DFT results

At the r²SCAN ΔSCF on r²SCAN+rVV10 geometries level, a surface Ni atom (bonded to 6 Al and 4 Ni, and to Si of the adsorbate; 0.1 Å below the adsorbate-free surface's top heavy atom) beside reacted SiCl4 (split into Cl3Si (on Al and Ni) and Cl (on Al and Ni)) on clean (110) surface of NiAl (surface coverage 1.08 nm⁻²) (remark: its lab check passed, but had no case like this; other products may be lower) shows a Ni 2p3/2 core-electron binding energy (CEBE) from E_F on a scale anchored to one measured line of 853.55 eV, a Ni 2p3/2 chemical shift referenced to the substrate's own Ni 2p3/2 line of 0.67 eV, a Ni 2p3/2 BE shift from the substrate line (initial-state part only) of 0.64 eV and a core-hole screening contribution to the Ni 2p3/2 BE shift relative to the substrate signal of 0.03 eV.

According to PBEsol ΔSCF on r²SCAN+rVV10 geometries, a surface Ni atom (bonded to 5 Si, and to Cl of the adsorbate; level with the adsorbate-free surface's top heavy atom) beside reacted MoCl5 (split into Cl4Mo (on Ni and Si) and Cl (on Si)) on bare NiSi(010), in the setting Pnma, whose b is the shortest axis (coverage 0.89 per nm²) (remark: its lab check passed, but had no case like this; the thin slab distorts; the surface is metastable, as it has a lower form; its calibration, in a metal, may not carry over; other products may be lower) has a Ni 2p3/2 core-electron binding energy (CEBE) from E_F on a scale anchored to one measured line of 852.53 eV.